- the gas-phase protolysis Pt(MeCp)(CH3)3 + N2H4 → Pt(NH2NH)(CH3)3 + MeCpH, MeCpH: 1-methylcyclopentadiene: ωB97M-V//ωB97X-D3(BJ) ratio of the Eckart tunneling-corrected to the uncorrected rate constant for the highest TS at 100 °C 1, ratio of the Eckart tunneling-corrected to the uncorrected rate constant for the highest TS at 200 °C 1, ratio of the Eckart tunneling-corrected to the uncorrected rate constant for the highest TS at 300 °C 1, ratio of the Eckart tunneling-corrected to the uncorrected rate constant for the highest TS at 400 °C 1
- the gas-phase reaction HF + Si(NH2)4 → NH3 + SiF(NH2)3, second reactant: a molecular model of an amino group; surface modeled: silicon nitride: ωB97M-V//ωB97X-D3(BJ) ratio of the Eckart tunneling-corrected to the uncorrected rate constant for the highest TS at 100 °C 1.1, ratio of the Eckart tunneling-corrected to the uncorrected rate constant for the highest TS at 200 °C 1, ratio of the Eckart tunneling-corrected to the uncorrected rate constant for the highest TS at 300 °C 1, ratio of the Eckart tunneling-corrected to the uncorrected rate constant for the highest TS at 400 °C 1
- the gas-phase protolysis MoO2Cl2 + (CH3)3CNH2 → MoO2((CH3)3CNH)Cl + HCl: ωB97M-V//ωB97X-D3(BJ) ratio of the Eckart tunneling-corrected to the uncorrected rate constant for the highest TS at 100 °C 1.3, ratio of the Eckart tunneling-corrected to the uncorrected rate constant for the highest TS at 200 °C 1.2, ratio of the Eckart tunneling-corrected to the uncorrected rate constant for the highest TS at 300 °C 1.1, ratio of the Eckart tunneling-corrected to the uncorrected rate constant for the highest TS at 400 °C 1.1
- gas-phase reaction TiCl₄ + H₂O₂ → Ti(OOH)Cl₃ + HCl: ωB97M-V//ωB97X-D3(BJ) ratio of the Eckart tunneling-corrected to the uncorrected rate constant for the highest TS at 100 °C 1.5, ratio of the Eckart tunneling-corrected to the uncorrected rate constant for the highest TS at 200 °C 1.3, ratio of the Eckart tunneling-corrected to the uncorrected rate constant for the highest TS at 300 °C 1.2, ratio of the Eckart tunneling-corrected to the uncorrected rate constant for the highest TS at 400 °C 1.1
- gas-phase reaction MoOF4 + C6H5OH → Mo(OC6H5)(OH)F4, second reactant: a molecular model of a phenolic hydroxyl; surface modeled: an oxidised carbon mask, or a resist: ωB97M-V//ωB97X-D3(BJ) (ωB97X-V for some structures) ratio of the Eckart tunneling-corrected to the uncorrected rate constant for the highest TS at 100 °C 4.4, ratio of the Eckart tunneling-corrected to the uncorrected rate constant for the highest TS at 200 °C 2.3, ratio of the Eckart tunneling-corrected to the uncorrected rate constant for the highest TS at 300 °C 1.8, ratio of the Eckart tunneling-corrected to the uncorrected rate constant for the highest TS at 400 °C 1.5
- gas-phase conversion of CuCl to Cu(SiHCl₂) via silylation by SiH₂Cl₂ with release of HCl: ωB97M-V//ωB97X-D3(BJ) ratio of the Eckart tunneling-corrected to the uncorrected rate constant for the highest TS at 100 °C 1.9, ratio of the Eckart tunneling-corrected to the uncorrected rate constant for the highest TS at 200 °C 1.5, ratio of the Eckart tunneling-corrected to the uncorrected rate constant for the highest TS at 300 °C 1.3, ratio of the Eckart tunneling-corrected to the uncorrected rate constant for the highest TS at 400 °C 1.2
- the gas-phase oxidative addition RhH(CO)3 + NH3 → RhH2(NH2)(CO)3: ωB97M-V//ωB97X-D3(BJ) ratio of the Eckart tunneling-corrected to the uncorrected rate constant for the highest TS at 100 °C 2.4, ratio of the Eckart tunneling-corrected to the uncorrected rate constant for the highest TS at 200 °C 1.7, ratio of the Eckart tunneling-corrected to the uncorrected rate constant for the highest TS at 300 °C 1.4, ratio of the Eckart tunneling-corrected to the uncorrected rate constant for the highest TS at 400 °C 1.3
- gas-phase protolysis MoH2Cp2 + CH3OH → MoH2(CH3O)Cp + CpH: ωB97M-V//ωB97X-D3(BJ) ratio of the Eckart tunneling-corrected to the uncorrected rate constant for the highest TS at 100 °C 3, ratio of the Eckart tunneling-corrected to the uncorrected rate constant for the highest TS at 200 °C 1.9, ratio of the Eckart tunneling-corrected to the uncorrected rate constant for the highest TS at 300 °C 1.6, ratio of the Eckart tunneling-corrected to the uncorrected rate constant for the highest TS at 400 °C 1.4
- gas-phase protolysis IrCp(CO)2 + HCOOH → Ir(HCOO)(CO)2 + CpH: ωB97M-V//ωB97X-D3(BJ) ratio of the Eckart tunneling-corrected to the uncorrected rate constant for the highest TS at 100 °C 4.9, ratio of the Eckart tunneling-corrected to the uncorrected rate constant for the highest TS at 200 °C 2.6, ratio of the Eckart tunneling-corrected to the uncorrected rate constant for the highest TS at 300 °C 1.9, ratio of the Eckart tunneling-corrected to the uncorrected rate constant for the highest TS at 400 °C 1.6
- gas-phase ligand exchange TiCpCl3 + AlH3 → TiHCpCl2 + AlH2Cl: ωB97M-V//ωB97X-D3(BJ) ratio of the Eckart tunneling-corrected to the uncorrected rate constant for the highest TS at 100 °C 1, ratio of the Eckart tunneling-corrected to the uncorrected rate constant for the highest TS at 200 °C 1, ratio of the Eckart tunneling-corrected to the uncorrected rate constant for the highest TS at 300 °C 1, ratio of the Eckart tunneling-corrected to the uncorrected rate constant for the highest TS at 400 °C 1
- homogeneous gas reaction RuOF₄ + H₂O → Ru(OH)₂F₄ (addition route): ωB97M-V//ωB97X-D3(BJ) (remark: spin-contaminated) Eckart tunneling coefficient at the highest-lying TS of the triplet channel at 100 °C 2.4, Eckart tunneling coefficient at the highest-lying TS of the triplet channel at 200 °C 1.7, Eckart tunneling coefficient at the highest-lying TS of the triplet channel at 300 °C 1.4, Eckart tunneling coefficient at the highest-lying TS of the triplet channel at 400 °C 1.3
- homogeneous gas reaction in which Rh(CH₂CHCH₂)₃ and AlH(CH₃)₂ swap ligands to yield RhH(CH₂CHCH₂)₂ and Al(CH₂CHCH₂)(CH₃)₂: ωB97M-V//ωB97X-D3(BJ) ratio of the Eckart tunneling-corrected to the uncorrected rate constant for the highest TS at 100 °C 1.1, ratio of the Eckart tunneling-corrected to the uncorrected rate constant for the highest TS at 200 °C 1, ratio of the Eckart tunneling-corrected to the uncorrected rate constant for the highest TS at 300 °C 1, ratio of the Eckart tunneling-corrected to the uncorrected rate constant for the highest TS at 400 °C 1